First-principles data

With DFT (PBE), we obtain for the (11-20) facet of MgSiN2 (magnesium silicon nitride) in No. 156 (4.7 Å thick) a surface energy of 1.20 J/m². Calculations on the (110) facet of half-Heusler TiPtGe in No. 216 (10.4 Å thick) with DFT (PBE) (remark: doubtful: it includes the strain energy of another functional's geometry) yield a surface energy of 1.98 J/m². Calculations on the (11-20) surface of SnGe4C in P3m1 (5.8 Å film) with PET-OMat-S (machine-learned potential) yield a surface energy of 0.18 J/m². Calculations on the (111) surface of Au in Fm-3m (21.2 Å film) with DFT (PBEsol) yield a surface energy of 0.99 J/m². In the lab, Au (Fm-3m) shows a mean surface energy of 1.41 J/m² (near melting point).